HSE06 with spin–orbit coupling gives the silicon/Ge0.78125Si0.21875 interface, strained to Si0.8125Ge0.1875 (110) a conduction band offset (Ge0.78125Si0.21875 relative to Si) of 0.260 eV, a valence band offset (Si relative to Ge0.78125Si0.21875) of -0.750 eV, a calculated bandgap of Si of 1.071 eV and a calculated bandgap of Ge0.78125Si0.21875 of 0.580 eV.
a dielectric-dependent hybrid with spin–orbit coupling gives the KNb0.75Ta0.25O3/lanthanum gallate interface, strained to KNb0.75Ta0.25O3 (001) (remark: this method failed a lab check: barrier for electrons) a conduction band offset (LaGaO3 relative to KNb0.75Ta0.25O3) of 2.316 eV.
HSE06 with spin–orbit coupling gives the In0.4375Ga0.5625As0.5P0.5/Al0.9375In0.0625As interface, strained to InP (001) a conduction band offset (Al0.9375In0.0625As relative to In0.4375Ga0.5625As0.5P0.5) of 0.410 eV, a valence band offset (In0.4375Ga0.5625As0.5P0.5 relative to Al0.9375In0.0625As) of 0.267 eV, a calculated bandgap of In0.4375Ga0.5625As0.5P0.5 of 0.983 eV and a calculated bandgap of Al0.9375In0.0625As of 1.660 eV.
HSE06 with spin–orbit coupling gives GaN/In0.125Al0.6875Ga0.1875N on ZnO(10−10) a conduction band offset (In0.125Al0.6875Ga0.1875N relative to GaN) of 0.287 eV and a calculated bandgap of GaN of 3.047 eV.
HSE06 with spin–orbit coupling predicts that the GaSb0.3125As0.6875/Al0.6875Ga0.3125As0.625Sb0.375 interface, strained to InP (001) has a conduction band offset (Al0.6875Ga0.3125As0.625Sb0.375 relative to GaSb0.3125As0.6875) of 0.591 eV, a valence band offset (GaSb0.3125As0.6875 relative to Al0.6875Ga0.3125As0.625Sb0.375) of 0.304 eV, a calculated bandgap of GaSb0.3125As0.6875 of 0.628 eV and a calculated bandgap of Al0.6875Ga0.3125As0.625Sb0.375 of 1.522 eV.
HSE06 with spin–orbit coupling predicts that the In0.25Al0.0625Ga0.6875As/Ga0.5625In0.4375P interface, strained to GaAs (110) has a conduction band offset (Ga0.5625In0.4375P relative to In0.25Al0.0625Ga0.6875As) of 0.287 eV, a valence band offset (In0.25Al0.0625Ga0.6875As relative to Ga0.5625In0.4375P) of 0.575 eV, a calculated bandgap of In0.25Al0.0625Ga0.6875As of 1.079 eV and a calculated bandgap of Ga0.5625In0.4375P of 1.942 eV.
HSE06 with spin–orbit coupling gives the Ge0.53125Si0.46875/Ge0.71875Si0.28125 interface, strained to Si0.25Ge0.75 (001) a conduction band offset (Ge0.71875Si0.28125 relative to Ge0.53125Si0.46875) of 0.197 eV, a valence band offset (Ge0.53125Si0.46875 relative to Ge0.71875Si0.28125) of -0.117 eV, a calculated bandgap of Ge0.53125Si0.46875 of 0.836 eV and a calculated bandgap of Ge0.71875Si0.28125 of 0.917 eV.
HSE06 with spin–orbit coupling gives the Al0.875In0.125N/Ga0.5625Al0.4375N interface, strained to AlN (0001) a conduction band offset (Ga0.5625Al0.4375N relative to Al0.875In0.125N) of -0.054 eV, a calculated bandgap of Al0.875In0.125N of 4.462 eV and a calculated bandgap of Ga0.5625Al0.4375N of 4.265 eV.
HSE06 with spin–orbit coupling gives the Al0.0625Ga0.9375As0.25Sb0.75/AlSb0.1875As0.8125 interface, strained to InP (001) a conduction band offset (AlSb0.1875As0.8125 relative to Al0.0625Ga0.9375As0.25Sb0.75) of -0.083 eV, a valence band offset (Al0.0625Ga0.9375As0.25Sb0.75 relative to AlSb0.1875As0.8125) of 0.876 eV, a calculated bandgap of Al0.0625Ga0.9375As0.25Sb0.75 of 0.699 eV and a calculated bandgap of AlSb0.1875As0.8125 of 1.491 eV.
HSE06 with spin–orbit coupling gives In0.9375Ga0.0625As0.1875P0.8125/In0.875Ga0.125P on InP(110) a conduction band offset (In0.875Ga0.125P relative to In0.9375Ga0.0625As0.1875P0.8125) of 0.034 eV, a valence band offset (In0.9375Ga0.0625As0.1875P0.8125 relative to In0.875Ga0.125P) of 0.082 eV, a calculated bandgap of In0.9375Ga0.0625As0.1875P0.8125 of 1.197 eV and a calculated bandgap of In0.875Ga0.125P of 1.314 eV.
HSE06 with spin–orbit coupling predicts that the Ga0.5Al0.5N/Ga0.375Al0.625N interface, strained to Ga0.5Al0.5N (0001) has a conduction band offset (Ga0.375Al0.625N relative to Ga0.5Al0.5N) of 0.177 eV, a calculated bandgap of Ga0.5Al0.5N of 4.297 eV and a calculated bandgap of Ga0.375Al0.625N of 4.548 eV.
HSE06 with spin–orbit coupling gives AlAs/Al0.6875Ga0.3125As on GaAs(001) a conduction band offset (Al0.6875Ga0.3125As relative to AlAs) of 0.172 eV, a valence band offset (AlAs relative to Al0.6875Ga0.3125As) of -0.189 eV, a calculated bandgap of AlAs of 1.971 eV and a calculated bandgap of Al0.6875Ga0.3125As of 1.954 eV.
HSE06 with spin–orbit coupling predicts that the Al0.6875In0.3125N/gallium nitride interface, strained to ZnO (0001) has a conduction band offset (GaN relative to Al0.6875In0.3125N) of 0.085 eV and a calculated bandgap of GaN of 3.036 eV.
a dielectric-dependent hybrid with spin–orbit coupling gives the potassium niobate/calcium zirconate interface, strained to SrTiO3 (001) (remark: this method failed a lab check: barrier for electrons) a conduction band offset (CaZrO3 relative to KNbO3) of 2.993 eV.
HSE06 with spin–orbit coupling gives the CdSe0.1875S0.8125/Hg0.25Mg0.75S0.9375Te0.0625 interface, strained to InP (001) a conduction band offset (Hg0.25Mg0.75S0.9375Te0.0625 relative to CdSe0.1875S0.8125) of 0.484 eV, a valence band offset (CdSe0.1875S0.8125 relative to Hg0.25Mg0.75S0.9375Te0.0625) of 0.039 eV, a calculated bandgap of CdSe0.1875S0.8125 of 1.905 eV and a calculated bandgap of Hg0.25Mg0.75S0.9375Te0.0625 of 2.428 eV.
HSE06 with spin–orbit coupling gives the Ga0.375Al0.625N/aluminum nitride interface, strained to GaN (0001) a conduction band offset (AlN relative to Ga0.375Al0.625N) of 0.618 eV, a calculated bandgap of Ga0.375Al0.625N of 4.310 eV and a calculated bandgap of AlN of 5.080 eV.